{"formula": "4H-SiC", "case": "vacancy–nitrogen complex (V_{Si}–N_{C}), 4H polytype, charge -2, spin 1/2, on the hexagonal site of C and the quasi-cubic site of Si, about C1 symmetry, nucleus: Si with 4 C at 1.84 to 1.90 Å, 1.84 Å from the atom with the most spin", "xc": "PBEsol on HSE06 geometries", "remark": "the isotropic part lacks core polarization", "²⁹Si Fermi contact term [MHz]": 20.6, "anisotropic ²⁹Si hyperfine constant b (A∥ = a + 2b) [MHz]": 0.77}
{"formula": "GeSi3", "sg": "P-4m2, #115", "case": "substitutional gold on the silicon site (Au_{Si}), ordered alloy, Wyckoff position 2g with 2 Si and 2 Ge neighbors at an average distance of 2.38 Å", "xc": "HSE06 hybrid DFT", "d_min(Au–Si), q = +1 [Å]": 2.43, "Au off-site displacement, q = +1 [Å]": 0.07, "d_min(Au–Si), q = 0 [Å]": 2.37, "Au off-site displacement, q = 0 [Å]": 0.19, "d_min(Au–Si), q = -1 [Å]": 2.37, "Au off-site displacement, q = -1 [Å]": 0.16}
{"formula": "isolated neutral He–Hf diatomic system", "case": "lowest-energy state found, zero impact parameter, as a function of c.m. collision energy", "xc": "scalar-relativistic Hartree-Fock", "remark": "not checked against measurements", "r_min(E = 300 eV) [Å]": 0.4679, "r_min(E = 1000 eV) [Å]": 0.2947, "r_min(E = 3000 eV) [Å]": 0.1816}
{"formula": "gaseous InMe(OH)2", "case": "name: dihydroxo(methyl)indium", "xc": "binary-encounter-Bethe (BEB) theory on Hartree-Fock orbitals with an ωB97M-V threshold", "remark": "not checked against measurements", "electron collisional ionisation rate coefficient in a Maxwellian plasma with kT_e = 2 eV [m³/s]": 1.4e-16, "electron collisional ionisation rate coefficient in a Maxwellian plasma with kT_e = 3 eV [m³/s]": 1.3e-15, "electron collisional ionisation rate coefficient in a Maxwellian plasma with kT_e = 5 eV [m³/s]": 1e-14, "electron collisional ionisation rate coefficient in a Maxwellian plasma with kT_e = 10 eV [m³/s]": 6e-14}
{"formula": "h-BN", "sg": "P63/mmc, #194", "case": "silicon in an interstitial position (Si_{i})", "xc": "r²SCAN+rVV10 with HSE06 band edges", "remark": "a lower state may be missing; a charge may not be stable; an unsure finite-size correction; the host's gap may be too narrow", "(-2/-3) thermodynamic transition level above the valence band edge [eV]": 5.44, "(-2/-3) thermodynamic transition level below the conduction band edge [eV]": 0.08}
{"formula": "solid W(C12H10N3)2(NtBu)2 (C12H10N3 has SMILES c1ccc(N=N[N-]c2ccccc2)cc1)", "case": "molecular solid, P-1, 2 f.u. per primitive cell", "xc": "PBE0-D4//rev-vdW-DF2", "remark": "the same calculation in rev-vdW-DF2 missed its lab check on differences between like compounds", "sublimation energy excluding zero-point and thermal contributions [kJ mol⁻¹]": 162.8, "sublimation enthalpy at 298 K from the static energy with a −2RT correction [kJ mol⁻¹]": 157.8, "change in D4 dispersion energy on sublimation (static, gas minus crystal) [kJ mol⁻¹]": 194.0}
{"formula": "gas-phase dissociative ionization e⁻ + TiCl(OMe)3 → TiCl(OMe)2⁺ + OCH3 + 2 e⁻", "xc": "r²SCAN-D4//ωB97X-D3(BJ)", "remark": "not checked against measurements", "thermodynamic threshold energy at 0 K [eV]": 11.18}
{"formula": "P21/c monoclinic phase of Hf0.5Zr0.5O2 with Ti dopants occupying 6.25% of cation sites", "case": "epitaxially strained to the (111) plane of the polar phase at +1% biaxial strain, in its own lowest-energy orientation, single Hf15Zr15Ti2O64 SQS", "xc": "r²SCAN+rVV10", "ECN(Ti)": 6.1, "mean bond length at Ti sites [Å]": 2.021, "ECN(Hf)": 6.7, "mean bond length at Hf sites [Å]": 2.120, "ECN(Zr)": 6.7, "mean bond length at Zr sites [Å]": 2.130}
{"formula": "bare C54-TiSi2(001)", "case": "reaction [C4H7O]* + Hf(NMe2)4 → NMe2* + [C4H7O]Hf(NMe2)3* (Hf(NMe2)4 = tetrakis(dimethylamido)hafnium) at a full inhibitor layer of butanal (bound by butanal → C4H7O* + H*; 3.8 per nm²), less one molecule per cell,, 1.57 nm² cell", "xc": "r²SCAN+rVV10", "remark": "not checked against measurements; the slab has a lower form", "ΔE, separated reactants → adsorbed products [eV]": -0.34}
{"formula": "Rh", "sg": "Fm-3m, #225", "case": "(354) surface, unreconstructed (111) vicinal", "xc": "r²SCAN+rVV10 on rescaled PBEsol geometries", "remark": "not checked against measurements; run without spin, though a magnetic state lies lower", "WF [eV]": 4.95, "lab value": "Rh (fcc, Fm-3m): work function 4.8 eV (photoelectric)"}
{"formula": "amorphous mixed oxide of indium, gallium and zinc in the atomic proportions 1:3:6", "case": "O atom (bonded to 1 In, 1 Ga and 1 Zn; 2.25 Å from the defect) at interstitial H (charge +1; as a hydroxyl; nearest metals Zn at 2.5 Å, Zn at 2.5 Å, In at 2.7 Å, Ga at 2.9 Å and Zn at 3.0 Å)", "xc": "r2SCAN meta-GGA", "remark": "such values missed their lab check; a learned potential made the glass; the structure isn't a minimum in HSE06", "¹⁷O quadrupolar coupling constant C_Q [MHz]": 3.97, "asymmetry parameter of the nuclear quadrupole interaction": 0.25}
{"formula": "Cl substituting for Ni at the coincidence interface of NiAl(110) with bcc Ta(110)", "case": "one solute atom per 0.70 nm², matched at 2:3 surface cells, rotated by 0°, Ta strained by 0.1% and 0.1%", "xc": "r2SCAN meta-GGA", "remark": "not checked against measurements; an idealized interface, with no sites tried inside the Ta; the solute relaxes over 1 Å off that site", "lowest segregation energy, referenced to a substitutional site in bulk NiAl (negative values favour segregation) [eV]": -1.71}
{"formula": "amorphous mixed oxide of indium, gallium and zinc in the atomic proportions 1:1:2", "case": "Ga atom (neighbours O at 1.83, 1.85, 1.86 and 1.97 Å; nearest metal Zn at 3.18 Å), quenched structure 5, no defects", "xc": "LAK ΔSCF on r²SCAN geometries", "remark": "not checked against measurements; a learned potential made the glass", "Ga 2p XPS binding energy shift vs. the mean over Ga atoms in the defect-free film [eV]": -0.07}
{"formula": "gaseous bis(tert-butylimido)bis(dimethylamido)molybdenum (Mo(NtBu)2(NMe2)2)", "case": "C atom (bonded to N and 3 C; one of 2 alike), isolated molecule", "xc": "r²SCAN+rVV10", "bonded C–N distance [Å]": 1.44, "internuclear distance of the carbon-carbon bond [Å]": 1.53}
{"formula": "gaseous BH(NH3)", "case": "name: amminehydridoboron", "xc": "ωB97M-V//ωB97X-D3(BJ)", "remark": "a ground state's spin is unsure", "boron 2p content of the orbital vacated by vertical electron removal [%]": 50, "boron 2s content of the orbital vacated by vertical electron removal [%]": 34, "hydrogen 1s content of the orbital vacated by vertical electron removal [%]": 7, "proportion of the orbital losing an electron on vertical ionization that is not described by the free atoms' occupied shells [%]": 6, "RMS radius of the vertically ionized orbital [Å]": 1.5}
{"formula": "low-density amorphous InGaZnO4 (5.24 g/cm³)", "case": "O atom (bonded to 1 In and 2 Ga; 2.97 Å from the defect) at an O vacancy holding two H (charge +2; as one H on metal and a hydroxyl; the missing O was bonded to 2 Ga and 1 Zn; nearest metals Ga at 1.7 Å, Ga at 1.9 Å, In at 4.0 Å, Ga at 4.0 Å and Zn at 4.2 Å)", "xc": "r2SCAN meta-GGA", "remark": "not checked against measurements; a learned potential made the glass; without the cell's charged background, about 0.2 eV higher per unit of positive charge; with the core hole its sign may differ", "initial-state O 1s core-level binding energy shift relative to the O average in the defect-free film [eV]": 0.24, "initial-state O 1s core-level binding energy shift relative to the same atom in the defect-free structure [eV]": 0.29}
{"formula": "Co", "sg": "Fm-3m", "case": "Mn-Mn pair (Mn on Co's site), 108-site supercell, 4.98 Å apart, on lattice sites 4.97 Å apart, sharing 1 host neighbour, parallel moments", "xc": "r2SCAN meta-GGA", "remark": "this method missed its lab check on indium's pairs in Cu and Ag; r2SCAN overstates cobalt's moment", "binding energy E_b (positive values indicate an attractive interaction) [eV]": 0.000}
{"formula": "bare (110) face of tungsten", "case": "reaction [C5H4N]* + HfCp2Me2 → Me* + [C5H4N]Hf(C5H5)2Me* (HfCp2Me2 = bis(cyclopentadienyl)dimethylhafnium) at a full inhibitor layer of pyridine (bound by pyridine → C5H4N* + ½ H2; 4.7 per nm²), less one molecule per cell,, 1.48 nm² of surface per supercell", "xc": "r²SCAN+rVV10", "remark": "not checked against measurements; from a constrained structure, not a true saddle", "apparent activation energy relative to the separated reactants [eV]": 0.61, "activation barrier from the adsorbed state [eV]": 1.86}
{"formula": "OH-terminated amorphous Al2O3 (7.2 OH nm⁻²)", "case": "reaction O-H* + SiH2Cl2 → O-SiH2Cl* + HCl, 1.11 nm² of surface per supercell", "xc": "rev-vdW-DF2//r²SCAN+rVV10", "remark": "r2SCAN+rVV10 missed its lab check on barriers; one patch of a glass that a learned potential made; other bonds change too; the saddle covers only part of the step; the slab has a lower form", "apparent activation energy relative to the separated reactants [eV]": -0.73}
{"formula": "wurtzite AlN", "case": "substitutional carbon on the nitrogen site (C_{N}), charge 0, spin 1/2, about Cs symmetry, nucleus: Al with 4 N at 1.89 to 1.92 Å, 4.79 Å from the atom with the most spin", "xc": "HSE06 hybrid DFT", "remark": "the isotropic part lacks core polarization", "²⁷Al isotropic hyperfine coupling constant [MHz]": 5.41, "²⁷Al anisotropic hyperfine constant b (A∥ = a + 2b) [MHz]": 1.45}
{"formula": "SiF4* → SiF3* + F* on the Si-terminated tetragonal WSi2(112) surface", "xc": "r²SCAN+rVV10//rev-vdW-DF2", "remark": "the same calculation in rev-vdW-DF2 missed its lab check; DFT didn't follow the whole path", "energy barrier for the surface reaction from the adsorbed initial state [eV]": 0.96, "energy of the activated complex relative to the reactant in the gas phase [eV]": 0.70}
{"formula": "amorphous Ga2O3", "case": "O atom (of a hydroxyl; neighbours Ga at 2.01 Å (which has 5 O), Ga at 2.07 Å (5 O); H at 0.974 Å; 0.97 Å from the defect) at interstitial H (charge +1; as a hydroxyl; nearest metals Ga at 2.5 Å, Ga at 2.6 Å, Ga at 2.6 Å, Ga at 3.2 Å and Ga at 3.3 Å), 1 eV broadening, energy scale calibrated to ZnO's measured peak", "xc": "r²SCAN with a full core hole", "remark": "such values missed their lab check; a learned potential made the glass", "O K-edge absorption onset at a cross section of 0.25 Mb [eV]": 533.82, "centroid energy of the O K-edge absorption spectrum between 528 and 548 eV [eV]": 539.29, "1st peak energy in O K-XANES (of 2 peaks) [eV]": 536.1, "O K-edge photoabsorption peak location (no. 2 of 2) [eV]": 540.5}
{"formula": "gaseous ZrCl", "case": "name: zirconium monochloride", "xc": "ωB97X-D3(BJ)", "remark": "a ground state's spin is unsure", "zero-point vibrational energy [eV]": 0.023, "vibrational frequency (harmonic) [cm^-1]": 376}
{"formula": "AlCl2(a) → AlCl(a) + Cl(a) on the Al-terminated (110) face of Al3Ti", "xc": "harmonic transition-state theory on optB88-vdW//rev-vdW-DF2", "remark": "the same calculation in rev-vdW-DF2 missed its lab check on barriers", "log10 of the rate constant of the forward reaction in s⁻¹ at 200 °C": 8.9, "log10 of the rate constant of the forward reaction in s⁻¹ at 300 °C": 9.5, "log10 of the rate constant of the forward reaction in s⁻¹ at 400 °C": 10.0, "log10 of the reverse rate coefficient in s⁻¹ per surface site at 300 °C, for unit coverages of the reacting species": 12.2}
{"formula": "fluorinated (-111) facet of m-ZrO2 carrying 18.0 F per square nanometre", "case": "ligand transfer F* + TiCl4 → Cl* + TiFCl3, which hands Cl to a top Zr atom (originally bonded to 5 F and 3 O), periodic surface cell, 1.33 nm² in area", "xc": "transition-state theory on rev-vdW-DF2//r²SCAN+rVV10", "remark": "r2SCAN+rVV10 missed its lab check on barriers; a higher saddle may lie on the way; a lower path may exist; the products lie above the transition state; the starting site has a lower form; the surface is metastable, as it has a lower form", "base-10 logarithm of the forward rate per unoccupied site in s⁻¹, from the gas at 1 Torr, 150 °C": -1.9, "base-10 logarithm of the forward rate per unoccupied site in s⁻¹, from the gas at 1 Torr, 250 °C": -1.5, "base-10 logarithm of the forward rate per unoccupied site in s⁻¹, from the gas at 1 Torr, 350 °C": -1.2, "base-10 logarithm of the forward rate constant in s⁻¹ at 150 °C, with the adsorbed state as the initial state": 6.1, "base-10 logarithm of the forward rate constant in s⁻¹ at 250 °C, with the adsorbed state as the initial state": 7.5, "base-10 logarithm of the forward rate constant in s⁻¹ at 350 °C, with the adsorbed state as the initial state": 8.5}
{"formula": "1 ML H(fcc)/Ru(0001)", "case": "C atom (in C2H5O; bonded to 3 H and C) of reacted MeCHO (turned into C2H5O (with H from the slab, on Ru)), θ = 0.99 nm⁻²", "xc": "RPBE ΔSCF on r²SCAN+rVV10 geometries", "remark": "not checked against measurements; other products may be lower; the hole is probably overscreened in this small cell", "core-level C 1s binding-energy shift (relative to C bonded to 3 H and C in gaseous MeCHO, after adding the adsorbate-free surface's work function) [eV]": -1.62}
{"formula": "Si(100)-(2×1) slab with one NH2 at the same end of every dimer in a row and one H at the opposite end", "case": "surface N atom (bonded to 3 H and Si; donating an H bond to Br, donating an H bond to N; level with the adsorbate-free surface's top heavy atom) beside reacted HBr (split into Br (with no bond to the surface) and H (on N)), θ = 0.85 nm⁻²", "xc": "HSE06 ΔSCF on r²SCAN+rVV10 geometries", "remark": "its lab check passed, but had no case like this; other products may be lower", "BE(N 1s) relative to E_vac of the surface prior to adsorption (single-line experimental calibration) [eV]": 404.73}
{"formula": "AlHCl* → AlCl* + H* on Ir(111)", "xc": "rev-vdW-DF2", "stretched Al-H bond length in the TS geometry (bond breaking) [Å]": 3.07, "abs(ν_imag) at the TS, rigid slab [cm^-1]": 229, "Bader charge on the adsorbate in the transition state (net) [e]": 1.17, "ZPE correction to the forward barrier [eV]": -0.07}
{"formula": "bulk tetragonal (P42/nmc) HfO2", "xc": "r²SCAN+rVV10", "remark": "not checked against measurements", "volume per cation [Å³]": 32.78, "total energy relative to the bulk m-phase (P21/c) [meV per cation]": 127.8}
{"formula": "Ba-doped, O-deficient tetragonal HfO2 (P42/nmc) with Ba on 9.38% of cation sites and compensating vacancies on 4.69% of O sites", "case": "fully relaxed Hf29Ba3O61 supercell, one special quasi-random structure", "xc": "r²SCAN+rVV10", "remark": "the tetragonal cell is distorted, and is tetragonal only on average", "calculated density [g/cc]": 9.947, "effective polar optical phonon frequency [cm^-1]": 241}
{"formula": "Ag on Mo's site in free-standing monolayer 2H-MoS2", "xc": "r²SCAN+rVV10 + spin-orbit coupling", "remark": "such values missed their lab check", "(+1/0) thermodynamic transition level above the valence band edge [eV]": 0.25, "(+1/0) thermodynamic transition level below the conduction band edge [eV]": 1.48, "CTL (+1/0) w.r.t. vacuum [eV]": -5.88, "(0/-1) thermodynamic transition level above the valence band edge [eV]": 1.22, "(0/-1) thermodynamic transition level below the conduction band edge [eV]": 0.51, "CTL (0/-1) w.r.t. vacuum [eV]": -4.90}
{"formula": "Si(100)-(2×1), with one H on each dimer atom versus amorphous SiO2 with 4.1 OH per nm²", "case": "initial uptake of HfCl4 after the inhibitor acetic acid (100 Pa; a full layer wherever it stays), precursor at 10 Pa", "xc": "transition-state theory on HSE06-D3(BJ)//r²SCAN+rVV10 (no better than guessing on published processes)", "remark": "r2SCAN+rVV10 missed its lab check on sticking probabilities; first steps on ideal surfaces, not a film's selectivity; one patch of a glass that a learned potential made; the limits are for a further step that takes 1 s or no time; the slab has a lower form; this approach missed its lab check on selectivity; uptake on SiO2 may be too low", "lower-bound log10 uptake selectivity (rate on H-terminated Si over rate on SiO2) at 150 °C": -16.5, "lower-bound log10 uptake selectivity (rate on H-terminated Si over rate on SiO2) at 250 °C": -10.3, "upper-bound log10 relative uptake rate on H-passivated Si with respect to SiO2 at 150 °C": -7.1, "upper-bound log10 relative uptake rate on H-passivated Si with respect to SiO2 at 250 °C": -5.7}